Calculated properties

CdIn4P4S in R3m by r2SCAN+rVV10 shifted to the HSE06 gap → refractive index n (λ → ∞) 2.89, high-frequency dielectric constant 8.38, 589 nm refractive index 3.24, Δn (long-wavelength limit) 0.019, birefringence value (Δn) at λ = 589 nm 0.017, photon energy hν at the 1 per micron onset of direct absorption 1.42 eV
tetragonal V4Rh5Sb5 in I-4 by r2SCAN shifted to the HSE06 gap → refractive index n (λ → ∞) 4.58, high-frequency dielectric constant 21.0, 589 nm refractive index 5.66, Δn (long-wavelength limit) 0.005, birefringence value (Δn) at λ = 589 nm 0.348, photon energy hν at the 1 per micron onset of direct absorption 1.47 eV
tetragonal Mg2AuGaSe4 in I-42m by r2SCAN+rVV10 shifted to the HSE06 gap → refractive index n (λ → ∞) 2.50, high-frequency dielectric constant 6.23, 589 nm refractive index 2.82, Δn (long-wavelength limit) 0.103, birefringence value (Δn) at λ = 589 nm 0.189, photon energy hν at the 1 per micron onset of direct absorption 2.00 eV
triclinic BaCa2ZnF8 in P-1 by r2SCAN shifted to the HSE06 gap → refractive index n (λ → ∞) 1.48, high-frequency dielectric constant 2.19, 589 nm refractive index 1.49, Δn (long-wavelength limit) 0.014, birefringence value (Δn) at λ = 589 nm 0.014, reciprocal dispersive power 95
triclinic PbU3O8 in P-1 by r2SCAN+U shifted to the HSE06 gap → refractive index n (λ → ∞) 2.43, high-frequency dielectric constant 5.88, 589 nm refractive index 2.73, Δn (long-wavelength limit) 0.141, birefringence value (Δn) at λ = 589 nm 0.408, photon energy hν at the 1 per micron onset of direct absorption 1.98 eV
RbLu(SeO4)2 in C2/m by r2SCAN shifted to the HSE06 gap → refractive index n (λ → ∞) 1.62, high-frequency dielectric constant 2.61, 589 nm refractive index 1.63, Δn (long-wavelength limit) 0.027, birefringence value (Δn) at λ = 589 nm 0.028, reciprocal dispersive power 56
orthorhombic CaHBr (calcium hydride bromide) in Cmcm by r2SCAN+rVV10 shifted to the HSE06 gap → refractive index n (λ → ∞) 1.85, high-frequency dielectric constant 3.42, 589 nm refractive index 1.89, Δn (long-wavelength limit) 0.035, birefringence value (Δn) at λ = 589 nm 0.033, reciprocal dispersive power 30
monoclinic RbTlS5 in Cm by r2SCAN+rVV10 shifted to the HSE06 gap → refractive index n (λ → ∞) 2.34, high-frequency dielectric constant 5.47, 589 nm refractive index 2.56, Δn (long-wavelength limit) 0.339, birefringence value (Δn) at λ = 589 nm 0.419, photon energy hν at the 1 per micron onset of direct absorption 2.56 eV
orthorhombic K3CrH7 in Fmm2 by r2SCAN shifted to the HSE06 gap → refractive index n (λ → ∞) 1.69, high-frequency dielectric constant 2.86, 589 nm refractive index 1.72, Δn (long-wavelength limit) 0.035, birefringence value (Δn) at λ = 589 nm 0.037, reciprocal dispersive power 32
rhombohedral KCd2Zn2P3 in R-3m by r2SCAN shifted to the HSE06 gap → refractive index n (λ → ∞) 3.06, high-frequency dielectric constant 9.36, 589 nm refractive index 3.50, Δn (long-wavelength limit) 0.225, birefringence value (Δn) at λ = 589 nm 0.148, photon energy hν at the 1 per micron onset of direct absorption 1.13 eV
triclinic CdSn2F6·6H2O in P-1 by r2SCAN+rVV10 shifted to the HSE06 gap → refractive index n (λ → ∞) 1.58, high-frequency dielectric constant 2.48, 589 nm refractive index 1.60, Δn (long-wavelength limit) 0.023, birefringence value (Δn) at λ = 589 nm 0.029, reciprocal dispersive power 35
CaSn3(P2O7)2 in P21/c by r2SCAN shifted to the HSE06 gap → refractive index n (λ → ∞) 1.94, high-frequency dielectric constant 3.78, 589 nm refractive index 2.07, Δn (long-wavelength limit) 0.238, birefringence value (Δn) at λ = 589 nm 0.398, reciprocal dispersive power 7.3
C19H15BBrNO2 in P-1 by r2SCAN+rVV10 shifted to the HSE06 gap → refractive index n (λ → ∞) 1.90, high-frequency dielectric constant 3.61, 589 nm refractive index 2.02, Δn (long-wavelength limit) 0.380, birefringence value (Δn) at λ = 589 nm 0.508, photon energy hν at the 1 per micron onset of direct absorption 2.74 eV
C9H16Cl2NO8Pr in P-1 by r2SCAN+rVV10 shifted to the HSE06 gap → refractive index n (λ → ∞) 1.68, high-frequency dielectric constant 2.81, 589 nm refractive index 1.70, Δn (long-wavelength limit) 0.153, birefringence value (Δn) at λ = 589 nm 0.169, reciprocal dispersive power 34
orthorhombic LiCrHfS4 in Imma by r2SCAN shifted to the HSE06 gap → refractive index n (λ → ∞) 2.65, high-frequency dielectric constant 7.02, 589 nm refractive index 3.00, Δn (long-wavelength limit) 0.048, birefringence value (Δn) at λ = 589 nm 0.158, photon energy hν at the 1 per micron onset of direct absorption 2.22 eV
triclinic C14H14OSe in P-1 by r2SCAN+rVV10 shifted to the HSE06 gap → refractive index n (λ → ∞) 1.82, high-frequency dielectric constant 3.32, 589 nm refractive index 1.88, Δn (long-wavelength limit) 0.231, birefringence value (Δn) at λ = 589 nm 0.261, reciprocal dispersive power 21
monoclinic K2LiInMo3O12 in P2_1 by r2SCAN shifted to the HSE06 gap → refractive index n (λ → ∞) 1.83, high-frequency dielectric constant 3.33, 589 nm refractive index 1.86, Δn (long-wavelength limit) 0.006, birefringence value (Δn) at λ = 589 nm 0.006, reciprocal dispersive power 31
triclinic Gd5As2O10F in P1 by r2SCAN shifted to the HSE06 gap → refractive index n (λ → ∞) 1.95, high-frequency dielectric constant 3.81, 589 nm refractive index 1.99, Δn (long-wavelength limit) 0.063, birefringence value (Δn) at λ = 589 nm 0.070, reciprocal dispersive power 36
monoclinic CaMo(BO3)2 in C2/c by r2SCAN+U shifted to the HSE06 gap → refractive index n (λ → ∞) 1.93, high-frequency dielectric constant 3.72, 589 nm refractive index 2.06, Δn (long-wavelength limit) 0.118, birefringence value (Δn) at λ = 589 nm 0.190, photon energy hν at the 1 per micron onset of direct absorption 2.16 eV
wurtzite GeSi in P63mc by r2SCAN shifted to the HSE06 gap → refractive index n (λ → ∞) 3.45, high-frequency dielectric constant 11.9, 589 nm refractive index 4.00, Δn (long-wavelength limit) 0.116, birefringence value (Δn) at λ = 589 nm 0.224, photon energy hν at the 1 per micron onset of direct absorption 2.34 eV
monoclinic YSb3S6 in P2_1/m by r2SCAN+rVV10 shifted to the HSE06 gap → refractive index n (λ → ∞) 3.01, high-frequency dielectric constant 9.07, 589 nm refractive index 3.46, Δn (long-wavelength limit) 0.266, birefringence value (Δn) at λ = 589 nm 0.408, photon energy hν at the 1 per micron onset of direct absorption 2.00 eV
monoclinic Sr2PtSbO6 in C2/m by r2SCAN shifted to the HSE06 gap → refractive index n (λ → ∞) 2.23, high-frequency dielectric constant 4.97, 589 nm refractive index 3.72, Δn (long-wavelength limit) 0.503, birefringence value (Δn) at λ = 589 nm 3.551, photon energy hν at the 1 per micron onset of direct absorption 1.96 eV
MnS2 in P21/c by r2SCAN shifted to the HSE06 gap → refractive index n (λ → ∞) 4.09, high-frequency dielectric constant 16.7, 589 nm refractive index 5.04, Δn (long-wavelength limit) 0.313, birefringence value (Δn) at λ = 589 nm 1.139, photon energy hν at the 1 per micron onset of direct absorption 1.70 eV [experimental value: MnS2 (hauerite, Pa-3): refractive index = 2.58 (at 910 nm); MnS2 (hauerite, pyrite type, Pa-3): electronic permittivity = 6.139 (infrared spectrum)]
monoclinic SrBePaN3 in P2_1/m by r2SCAN shifted to the HSE06 gap → refractive index n (λ → ∞) 2.41, high-frequency dielectric constant 5.80, 589 nm refractive index 2.53, Δn (long-wavelength limit) 0.259, birefringence value (Δn) at λ = 589 nm 0.302, reciprocal dispersive power 14